First-principles data

formula; case; method; remark; log₁₀[k(25 °C)/s⁻¹] for reaction from the adsorbed complex; log₁₀[k(250 °C)/s⁻¹] for reaction from the adsorbed complex; log₁₀[k(600 °C)/s⁻¹] for reaction from the adsorbed complex
amorphous SiO2 with 2.1 OSiMe3 and 2.1 OH per nm²; etch step (*O)3Si(OSi(CH3)3) + HF(g) + HF(g) → (*O)2SiF(OSi(CH3)3) + *OH + HF(g) (HF breaking the Si-O back bond, with a second HF as the proton's relay), at the Si that starts bonded to O at 1.60, O at 1.60, O at 1.66 and O at 1.66 Å, whose 1.66 Å bond breaks, 1.45 nm² cell; transition-state theory on rev-vdW-DF2//r2SCAN+rVV10; "r2SCAN+rVV10 missed its lab check on barriers; one patch of a glass that a learned potential made; one site of one small amorphous model; the reference surface relaxed to a lower form"; -1.3; 3.9; 6.7